Compound; Symmetry; Theory; Result
Y4Cu2AuSb8; I-42m; DFT (r2SCAN); "avg. Bader charge (Y) 1.69 e; avg. Bader charge (Cu) -0.15 e; avg. Bader charge (Au) -0.88 e; avg. Bader charge (Sb) -0.70 e"
GaHfTe; P4/nmm, No. 129; DFT (r2SCAN); "CIELAB lightness 66; a* (CIELAB colour) -1; CIELAB b* (+ yellow, − blue) -6; C* value in CIELAB color space 6"